Computed values

Formula; Symmetry; Case; Theory; Result
2H-AgNiO2; #194; Cd at the Ag position (Cd_Ag), on 1 of 8 sublattice sites; DFT (PBEsol); "near-Fermi-level density of states (DOS, window half-width ≈ 0.4 eV) 0.532 states/eV per atom; near-E_F spin polarization 49.30 %; total magnetization of the cell 6.521 μB; largest local spin magnetic moment μ_spin 0.672 μB"
CaCuSb; #194; -; DFT (PBEsol); near-Fermi-level density of states (DOS, window half-width ≈ 0.2 eV) 0.164 states/eV per atom